TASK run on C vacancy near the interface of nitrided SiO₂ on the polar faces of 4H-SiC, 5.8 Å into the 4H-SiC from interface 2, the C face, (000-1), of 4H-SiC against nitrided SiO2, at a site bonded to 4 Si (remark: one site in one model; a metastable level in HSE06; the same calculation in HSE06 missed its lab check) finished: Et − Ev (0/-1), 4H-SiC = 2.53 eV, Et − Ev (-1/-2), 4H-SiC = 2.36 eV
HSE06 run on oxygen interstitial (O_i) in the vicinity of the Al₂O₃–4H-SiC(0001) interface, 0.4 Å into the amorphous Al2O3 from interface 2, the C face, (000-1), of 4H-SiC against Al2O3, bonded to 1 C + 2 Si at charge +2, bonded to 1 Al + 1 C at charge -2 (remark: one site in one model; one charge is only metastable; this method missed its lab check) finished: Et − Ev (+1/0), 4H-SiC = -0.43 eV, +1/0 ionization level below the CBM of 4H-SiC = 3.56 eV, Fermi level above the amorphous Al₂O₃ VBM at which charge states +1 and 0 have equal formation energy = 1.98 eV, EC − Et (+1/0, a-Al₂O₃) = 3.46 eV